Calculated properties

| crystal | symmetry | system | functional | remark | vacuum work function [eV] | experiment |
|---|---|---|---|---|---|---|
| Ir1 Nb1 Si1(0 0 1) slab | Pnma, No. 62 | 7.3 Å thick film | DFT (PBEsol) | - | 4.53 | - |
| Co1 Fe3 | - | film, in (010) orientation,, thickness ≈ 8 Å, indexed as {110} in the underlying cubic cell, Cu substituted for the outermost Co | DFT (PBE) | - | 4.73 | - |
| 2H-VS2 | P63/mmc | sheet, 2 layers | rev-vdW-DF2 | - | 6.19 | - |
| bcc potassium(1 1 1) slab | - | 12.1 Å thick film | DFT (r2SCAN) | - | 2.23 | K (Im-3m): work function = 2.26 eV |
| WMo2C3 | Cm | (010) surface, 7.2 Å film | DFT (r2SCAN) | - | 4.40 | - |
| rutile-type iridium oxide(1 0 0) slab | - | 11.2 Å thick film | DFT (PBE) | - | 6.09 | - |
| NbTiO4 | I-4m2 | (100) surface, 3.9 Å film | DFT (PBEsol) | - | 3.97 | - |
| S3 Se1 V1 W1 | - | two-dimensional structure | DFT (r2SCAN) | doubtful | 5.63 | - |
| 4H-Ag | P63/mmc | (0001) surface, 4.8 Å film | DFT (PBE) | doubtful: the k-mesh, or the interpolation on it, may be too coarse | 4.56 | Ag (phase not stated): work function = 4.64 eV (one particular crystal face) |
| N1 Te2 Ti1 Zr1 | R3m, No. 160 | two-dimensional structure, 1 layer thick | PBE+D3(BJ) | doubtful | 4.38 | - |
| Ge1 Pt2 Si1(1 0 0) slab | Pmn2_1, No. 31 | 9.1 Å thick film | rSCAN | - | 5.00 | - |
| Co1 Pt1(11-20) slab | R-3m, No. 166 | 5.3 Å thick film | DFT (PBEsol) | - | 4.82 | - |
| FeB-type HfSi | Pnma | (100) surface, 3.4 Å film | DFT (PBE) | - | 3.18 | - |
| orthorhombic platinum silicide(0 1 0) slab | - | 7.2 Å thick film | DFT (PBEsol) | - | 4.94 | PtSi (Pnma): work function = 5.4 eV (300 K) |
| Mo1 Se1 Te1 | R3m, No. 160 | two-dimensional structure, 4 monolayers | PBE+D3(BJ) | doubtful | 5.32 | - |
| Mo5 W2 | - | film, in (001) orientation,, thickness ≈ 10 Å, indexed as {411} in the underlying cubic cell, Ru substituted for the outermost Mo | DFT (PBE) | - | 4.25 | - |
| Ge1 Ni1 Pt1 Si1(0 1 0) slab | Pmc2_1, No. 26 | 6.0 Å thick film | DFT (PBEsol) | - | 4.90 | - |
| Y2BiO2 | I4/mmm | (101) surface, 7.4 Å film | DFT (r2SCAN) | - | 2.73 | - |
| C1 Hg1 Se1 Si1 | R3m, No. 160 | two-dimensional structure, 4 monolayers | PBE+D3(BJ) | - | 3.99 | - |
| Ge4 S1 Se4 Te3 | - | two-dimensional structure | DFT (PBEsol) | doubtful | 5.29 | - |
| Fe1 Ni1 | - | film, in (110) orientation,, ~10 Å thick, outermost Fe replaced by Ru | WC | - | 4.78 | - |
| S2 Se2 Sn1 Ti1 | Pm, No. 6 | two-dimensional structure, 1 layer thick | r2SCAN+D3(BJ)-ATM | doubtful | 6.07 | - |
| CoAs2 | P21/c | (001) surface, 8.0 Å film | DFT (PBEsol) | - | 4.97 | - |
| Pt2InAs | Pmn21 | (100) surface, 7.4 Å film | DFT (PBEsol) | - | 4.63 | - |